Computed values

## the gas-phase reaction SiMe(OMe)3 + HF → SiF(OMe)3 + CH4
transition-state theory on ωB97M-V//PBE0-D3(BJ) results
remark: not checked against measurements; the barrier from the reactants' complex may be much higher
lg(k′/s⁻¹) at 200 °C and 100 Pa coreactant partial pressure, pseudo-first-order: -12.9
lg(k′/s⁻¹) at 300 °C and 100 Pa coreactant partial pressure, pseudo-first-order: -10.3
lg(k′/s⁻¹) at 400 °C and 100 Pa coreactant partial pressure, pseudo-first-order: -8.4

## the gas-phase reaction Si2Cl6 + H2O → Si(SiCl3)Cl2(OH) + HCl
transition-state theory on CCSD(T)//PBE0-D3(BJ) results
remark: not checked against measurements; the barrier from the reactants' complex may be much higher
lg(k′/s⁻¹) at 200 °C and 100 Pa coreactant partial pressure, pseudo-first-order: -5.7
lg(k′/s⁻¹) at 300 °C and 100 Pa coreactant partial pressure, pseudo-first-order: -4.2
lg(k′/s⁻¹) at 400 °C and 100 Pa coreactant partial pressure, pseudo-first-order: -3.1

## the gas-phase reaction Zr(OtBu)4 + HF → ZrF(OtBu)3 + tBuOH
transition-state theory on PBE0-D3(BJ) results
remark: not checked against measurements; the saddle lies below the separated products; the reactants first form a complex; the barrier from the reactants' complex may be much higher
lg(k′/s⁻¹) at 200 °C and 100 Pa coreactant partial pressure, pseudo-first-order: 5.7
lg(k′/s⁻¹) at 300 °C and 100 Pa coreactant partial pressure, pseudo-first-order: 4.8
lg(k′/s⁻¹) at 400 °C and 100 Pa coreactant partial pressure, pseudo-first-order: 4.2

## gas-phase reaction Al(OEt)3 + H2O → Al(OH)(OEt)2 + EtOH
transition-state theory on PBE0-D3(BJ) results
remark: not checked against measurements; the saddle lies below the separated products; the reactants first form a complex; the barrier from the reactants' complex may be much higher; at the collision or kT/h limit
lg(k′/s⁻¹) at 400 °C and 100 Pa coreactant partial pressure, pseudo-first-order: 6.9

## gas-phase reaction SiH2(NEt2)2 + NH3 → SiH(NH2)(NEt2)2 + H2
transition-state theory on PBE0-D3(BJ) results
remark: not checked against measurements; the barrier from the reactants' complex may be much higher
lg(k′/s⁻¹) at 200 °C and 100 Pa coreactant partial pressure, pseudo-first-order: -12.9
lg(k′/s⁻¹) at 300 °C and 100 Pa coreactant partial pressure, pseudo-first-order: -10.4
lg(k′/s⁻¹) at 400 °C and 100 Pa coreactant partial pressure, pseudo-first-order: -8.6

## the gas-phase reaction SiH3Cl + HF → SiH3F + HCl
transition-state theory on PBE0-D3(BJ) results
remark: not checked against measurements; the barrier from the reactants' complex may be much higher
lg(k′/s⁻¹) at 200 °C and 100 Pa coreactant partial pressure, pseudo-first-order: -7.5
lg(k′/s⁻¹) at 300 °C and 100 Pa coreactant partial pressure, pseudo-first-order: -5.5
lg(k′/s⁻¹) at 400 °C and 100 Pa coreactant partial pressure, pseudo-first-order: -4.1

## gas-phase reaction Sb(SiMe3)3 + HF → Sb(SiMe3)2F + SiHMe3
transition-state theory on CCSD(T)//PBE0-D3(BJ) results
remark: not checked against measurements; the barrier from the reactants' complex may be much higher
lg(k′/s⁻¹) at 200 °C and 100 Pa coreactant partial pressure, pseudo-first-order: -19.3
lg(k′/s⁻¹) at 300 °C and 100 Pa coreactant partial pressure, pseudo-first-order: -15.4
lg(k′/s⁻¹) at 400 °C and 100 Pa coreactant partial pressure, pseudo-first-order: -12.5

## gas-phase reaction Pd(hfac)2 + H2 → PdH(hfac) + Hhfac, hfac: hexafluoroacetylacetonato
transition-state theory on ωB97M-V results
remark: not checked against measurements; the saddle lies below the separated products; oxidative addition wasn't searched
lg(k′/s⁻¹) at 200 °C and 100 Pa coreactant partial pressure, pseudo-first-order: -5.6
lg(k′/s⁻¹) at 300 °C and 100 Pa coreactant partial pressure, pseudo-first-order: -3.7
lg(k′/s⁻¹) at 400 °C and 100 Pa coreactant partial pressure, pseudo-first-order: -2.4

## gas-phase reaction Al(OtBu)3 + H2O → Al(OH)(OtBu)2 + tBuOH
transition-state theory on r²SCAN-D4//PBE0-D3(BJ) results
remark: not checked against measurements; the saddle lies below the separated products; the reactants first form a complex; the barrier from the reactants' complex may be much higher; at the collision or kT/h limit
lg(k′/s⁻¹) at 400 °C and 100 Pa coreactant partial pressure, pseudo-first-order: 6.9

## the gas-phase reaction CoCp(CO)2 + NH3 → Co(NH2)(CO)2 + CpH
transition-state theory on PBE0-D3(BJ)//ωB97M-V results
remark: not checked against measurements; the products need a change of spin; the barrier from the reactants' complex may be much higher
lg(k′/s⁻¹) at 200 °C and 100 Pa coreactant partial pressure, pseudo-first-order: -17.3
lg(k′/s⁻¹) at 300 °C and 100 Pa coreactant partial pressure, pseudo-first-order: -13.9
lg(k′/s⁻¹) at 400 °C and 100 Pa coreactant partial pressure, pseudo-first-order: -11.4

## the gas-phase reaction Ru(Me-amd)2(CO)2 + H2 → RuH(Me-amd)(CO)2 + HMe-amd, Me-amd: N,N'-dimethylacetamidinato
transition-state theory on ωB97M-V//PBE0-D3(BJ) results
remark: not checked against measurements; oxidative addition wasn't searched
lg(k′/s⁻¹) at 200 °C and 100 Pa coreactant partial pressure, pseudo-first-order: -6.7
lg(k′/s⁻¹) at 300 °C and 100 Pa coreactant partial pressure, pseudo-first-order: -4.7
lg(k′/s⁻¹) at 400 °C and 100 Pa coreactant partial pressure, pseudo-first-order: -3.3

## gas-phase reaction AlEt2Cl + HF → AlEtFCl + C2H6
transition-state theory on ωB97M(2)//PBE0-D3(BJ) results
remark: not checked against measurements; the reactants first form a complex; the barrier from the reactants' complex may be much higher
lg(k′/s⁻¹) at 200 °C and 100 Pa coreactant partial pressure, pseudo-first-order: 4.3
lg(k′/s⁻¹) at 300 °C and 100 Pa coreactant partial pressure, pseudo-first-order: 4.0
lg(k′/s⁻¹) at 400 °C and 100 Pa coreactant partial pressure, pseudo-first-order: 3.9

## the gas-phase reaction TiI4 + HF → TiFI3 + HI
transition-state theory on ωB97M(2)//PBE0-D3(BJ) results
remark: not checked against measurements; the barrier from the reactants' complex may be much higher
lg(k′/s⁻¹) at 200 °C and 100 Pa coreactant partial pressure, pseudo-first-order: -2.1
lg(k′/s⁻¹) at 300 °C and 100 Pa coreactant partial pressure, pseudo-first-order: -1.1
lg(k′/s⁻¹) at 400 °C and 100 Pa coreactant partial pressure, pseudo-first-order: -0.3

## gas-phase reaction SiH4 + HF → SiH3F + H2
transition-state theory on r²SCAN-D4//PBE0-D3(BJ) results
remark: not checked against measurements; the barrier from the reactants' complex may be much higher
lg(k′/s⁻¹) at 200 °C and 100 Pa coreactant partial pressure, pseudo-first-order: -8.3
lg(k′/s⁻¹) at 300 °C and 100 Pa coreactant partial pressure, pseudo-first-order: -6.1
lg(k′/s⁻¹) at 400 °C and 100 Pa coreactant partial pressure, pseudo-first-order: -4.6

## gas-phase reaction Hf(OMe)4 + H2S → Hf(OMe)3(SH) + MeOH
transition-state theory on r²SCAN-D4//PBE0-D3(BJ) results
remark: not checked against measurements; the saddle lies below the separated products; the barrier from the reactants' complex may be much higher
lg(k′/s⁻¹) at 200 °C and 100 Pa coreactant partial pressure, pseudo-first-order: 2.7
lg(k′/s⁻¹) at 300 °C and 100 Pa coreactant partial pressure, pseudo-first-order: 2.8
lg(k′/s⁻¹) at 400 °C and 100 Pa coreactant partial pressure, pseudo-first-order: 2.9

## gas-phase reaction In(iPr-amd) + H2O → In(OH) + HiPr-amd, iPr-amd: N,N'-diisopropylacetamidinato
transition-state theory on ωB97M-V//PBE0-D3(BJ) results
remark: not checked against measurements; the saddle lies below the separated products; the reactants first form a complex; the barrier from the reactants' complex may be much higher
lg(k′/s⁻¹) at 200 °C and 100 Pa coreactant partial pressure, pseudo-first-order: 3.5
lg(k′/s⁻¹) at 300 °C and 100 Pa coreactant partial pressure, pseudo-first-order: 3.1
lg(k′/s⁻¹) at 400 °C and 100 Pa coreactant partial pressure, pseudo-first-order: 2.9